DFT results

According to DFT (r2SCAN), a film of La₃In on Cd₂SeTe(001) has an interfacial energy per unit area (γ_int) of -2.62 J/m^2.

According to DFT (r2SCAN), a film of Yb₃Si₅ on AlGaN₂(0001) has an interfacial energy per unit area (γ_int) of 0.16 J/m^2.

At the DFT (r2SCAN) level, a film of Nb₃In on c-BN(110) shows an interfacial energy per unit area (γ_int) of 3.37 J/m^2.

At the DFT (r2SCAN) level, TiNi on GaN(10-10) shows an interfacial energy per unit area (γ_int) of -0.22 J/m^2.